Computed values

Within GGA-PBEsol, Fe2Co (Fmmm) is found to have an a-axis lattice constant of 2.785 Å, a unit-cell parameter b of 3.975 Å, a c-axis lattice parameter of 11.88 Å, a density ρ of 8.618 g/cc, a mean NN distance of 2.413 Å and a shortest interatomic distance of 2.413 Å. The Zr_W defect in hafnium niobium tungsten nitride Hf2Nb3WN6 (#156) (1 in 4) was studied in GGA-PBE, where its a-axis lattice constant equals 3.020 Å, its c-axis lattice parameter equals 16.76 Å, its ⟨dNN⟩ (dopant site, 6-fold coordination) equals 2.262 Å and its ΔV/V (per-atom volumes) equals 0.566 %. Within GGA-PBE, Na1 S1 Sb1 Se1 (#160) is found to have an a-axis lattice constant of 4.067 Å and a c-axis lattice parameter of 20.84 Å. Within PBE+D3(BJ), the indium vanadium selenide InVSe4 (#10) is found to have an a-axis lattice constant of 5.621 Å, a unit-cell parameter b of 3.491 Å, a c-axis lattice parameter of 6.739 Å, a density ρ of 6.058 g/cc, a mean NN distance of 2.529 Å and an interaxial angle β in the conventional cell of 93.29 °. The Zn_Li defect in beta-LiGaO2 (1 in 8) was studied in r²SCAN, where its a-axis lattice constant equals 5.458 Å, its unit-cell parameter b equals 6.385 Å, its c-axis lattice parameter equals 5.065 Å, its ⟨dNN⟩ (dopant site, 4-fold coordination) equals 2.001 Å and its ΔV/V (per-atom volumes) equals 2.476 %. The Bi_Sb defect (4-fold site) in lanthanum silver antimonide LaAgSb2 (#129) (12.5% Bi) was studied in GGA-PBEsol, where its a-axis lattice constant equals 4.435 Å, its c-axis lattice parameter equals 10.44 Å, its ⟨dNN⟩ (dopant site, 4-fold coordination) equals 2.928 Å and its ΔV/V (per-atom volumes) equals 0.537 %. Ni2GeSi (Pmm2) was studied in GGA-PBE, where its a-axis lattice constant equals 3.147 Å, its unit-cell parameter b equals 3.335 Å, its c-axis lattice parameter equals 4.785 Å, its density ρ equals 7.211 g/cc, its mean NN distance equals 2.361 Å and its average distance between Ni and its 10 nearest neighbours equals 2.554 Å. BaNb3O6 (Cm) was studied in GGA-PBEsol, where its a-axis lattice constant equals 7.277 Å, its unit-cell parameter b equals 12.16 Å and its c-axis lattice parameter equals 2.859 Å. Within r²SCAN, the Au-Ag-In compound Au3AgIn (#156) is found to have an a-axis lattice constant of 4.553 Å and a c-axis lattice parameter of 5.693 Å. Within GGA-PBEsol, InGa2As3 (Cm) is found to have an a-axis lattice constant of 7.110 Å, a unit-cell parameter b of 12.29 Å, a c-axis lattice parameter of 4.092 Å, a density ρ of 5.439 g/cc, a mean NN distance of 2.477 Å and an average distance between In and its 4 nearest neighbours of 2.619 Å. Within GGA-PBE, the Sb_Si defect in C1 Si1 (#119) (under +0.5% of biaxial strain in the (001) plane, 1 in 16) is found to have an a-axis lattice constant of 3.112 Å, a c-axis lattice parameter of 4.454 Å, a ⟨dNN⟩ (dopant site, 4-fold coordination) of 2.084 Å and a ΔV/V (per-atom volumes) of 1.673 %. Within GGA-PBEsol, Te (#123) is found to have an a-axis lattice constant of 3.157 Å and a c-axis lattice parameter of 3.136 Å.